{"formula": "Ti4VIn3", "sg": "I4/mmm", "case": "+1% uniaxial strain along [100]", "xc": "HSE06", "calculated band gap E_g [eV]": 0.00}